DFT results

HSE06 predicts that a Siᵢ center in ZrO₂ (Pca2₁) has a shortest Si–Zr separation, defect charge -4 of 2.44 Å.